PBE gives tetragonal ScTiRu2 (P4/mmm, No. 123) (remark: doubtful: it includes the strain energy of another functional's geometry) an energy of mixing from ScRu and TiRu in the Pm-3m structure of 1.615 meV/atom.